First-principles data

Calculations on the (100) surface plane of HfTaC2 (#129) (4.8 Å film) with HSE06 hybrid DFT yield a near-Fermi-level density of states (DOS, window half-width ≈ 0.2 eV) of 0.237 states/eV per atom.